Calculated properties

According to HSE06, BeZn2S3 (Imm2, no. 44) has a lattice parameter a of 3.685 Å, a length of lattice vector b of 11.08 Å, a c of 5.263 Å, a mass density of 3.648 g/cm3, an average nearest-neighbour interatomic distance of 2.188 Å and a separation of the closest pair of atoms of 2.100 Å.

According to r2SCAN, Hf5Zr2C3N4 (Cm) has a lattice parameter a of 5.629 Å, a length of lattice vector b of 3.250 Å and a c of 18.67 Å.

According to r2SCAN, Cd incorporated on the Al sublattice in MgZrRhAl (F-43m, no. 216) (1 in 8) has a lattice parameter a of 6.452 Å, a mean dopant–neighbour distance over the 8 closest atoms of 2.842 Å and a relative change in mean atomic volume of 1.030 %.

According to r2SCAN, Au incorporated on the Cd sublattice in Na2CdGe2S6 (Cc, no. 9) (1 in 4) has a lattice parameter a of 7.320 Å, a length of lattice vector b of 12.65 Å, a c of 11.65 Å, a mean dopant–neighbour distance over the 4 closest atoms of 2.493 Å and a relative change in mean atomic volume of -0.600 %.

According to PBEsol, a (001)-oriented film of indium(I) selenide (about 9 Å thick) has a lattice parameter a of 4.070 Å, a length of lattice vector b of 12.73 Å, an average nearest-neighbour interatomic distance of 2.827 Å and a separation of the outermost nuclei along the surface normal of 6.397 Å.

At the r2SCAN level, In incorporated on the Al sublattice in Sr3TiAl2O9 (P-3m1, no. 164) (1 in 6) shows a lattice parameter a of 5.482 Å, a c of 6.722 Å, a mean dopant–neighbour distance over the 6 closest atoms of 2.083 Å and a relative change in mean atomic volume of 3.506 %.

At the r2SCAN level, I incorporated on the Te sublattice in Y2BiTe (R-3m, no. 166) (1 in 7) shows a lattice parameter a of 4.435 Å, a c of 21.60 Å, a mean dopant–neighbour distance over the 6 closest atoms of 3.323 Å and a relative change in mean atomic volume of 0.568 %.

At the r2SCAN level, Ge incorporated on the Al sublattice in AlSnO3 (P-31m, no. 162) (1 in 6) shows a lattice parameter a of 4.979 Å, a c of 6.688 Å, a mean dopant–neighbour distance over the 6 closest atoms of 1.892 Å and a relative change in mean atomic volume of 4.001 %.

At the r2SCAN level, Sc incorporated on the Ta sublattice (site 1 of 2) in TiTa2NbC4 (P4mm, no. 99) (1 in 8) shows a lattice parameter a of 3.146 Å, a c of 8.883 Å, a mean dopant–neighbour distance over the 6 closest atoms of 2.254 Å and a relative change in mean atomic volume of 0.473 %.

According to r2SCAN, InGa3N4 (P3m1) has a lattice parameter a of 3.267 Å and a c of 21.44 Å.

At the r2SCAN level, Co incorporated on the Cu sublattice (next to 8 In and 2 Ni) in NiAgCu2In8 (C222, no. 21) (1 in 6) shows a lattice parameter a of 5.331 Å, a length of lattice vector b of 9.393 Å, a c of 9.480 Å, a mean dopant–neighbour distance over the 10 closest atoms of 2.715 Å and a relative change in mean atomic volume of -0.598 %.

According to r2SCAN, Fe incorporated on the Co sublattice in HCoOCl (P63mc, no. 186) (5.56% Fe) has a lattice parameter a of 3.361 Å, a c of 10.27 Å, a mean dopant–neighbour distance over the 3 closest atoms of 2.108 Å and a relative change in mean atomic volume of 0.222 %.

According to r2SCAN, Cu incorporated on the Zn sublattice in ZnSn2 (Fm-3m, no. 225) (1 in 8) has a lattice parameter a of 6.657 Å, a mean dopant–neighbour distance over the 8 closest atoms of 2.818 Å and a relative change in mean atomic volume of -1.336 %.

At the r2SCAN level, lithium arsenide (Immm, no. 71) shows a lattice parameter a of 4.321 Å, a length of lattice vector b of 4.322 Å, a c of 6.102 Å, a mass density of 2.790 g/cm3, an average nearest-neighbour interatomic distance of 2.645 Å and a mean nearest-neighbour (NN) distance of arsenic for a coordination number of 8 of 2.645 Å. Experiment gives Li3As (hexagonal, P63/mmc) a density of 2.42 g/cm³ (calculated density).

At the r2SCAN level, Ir incorporated on the Ta sublattice in potassium tantalate (Pm-3m, no. 221) (1 in 7) shows a lattice parameter a of 3.984 Å, a mean dopant–neighbour distance over the 6 closest atoms of 1.978 Å and a relative change in mean atomic volume of -0.896 %.

According to r2SCAN, Pb4SSe2Te (P4/mmm, no. 123) has a lattice parameter a of 4.420 Å and a c of 12.38 Å.